DFT results

A Zn atom (bonded to 4 O; 2.37 Å from the defect) at interstitial H (charge -1; as H on metal; nearest metals Ga at 1.6 Å, Zn at 2.4 Å, Zn at 2.4 Å, Zn at 2.8 Å and In at 3.0 Å) in low-density a-InGaZnO4 (ρ = 5.24 g/cm³) was studied in LAK on r²SCAN geometries (remark: such values missed their lab check; a learned potential made the glass; usually not the lowest form at this charge), where its quadrupole coupling C_Q of ⁶⁷Zn equals -24.7 MHz.